{"compound": "(0001) Ni2IrPt surface", "space_group": "No. 166", "system": "slab: large", "method": "r2SCAN", "O adsorption energy (r2SCAN) [eV]": 2.24}